Computed values

crystal; symmetry; system; method; DOS near E_F (about ±0.2 eV) [states/eV per atom]
Ta2NbGe4Si2; C222; (001) facet, slab thickness = 20.0 Å; r2SCAN; 0.546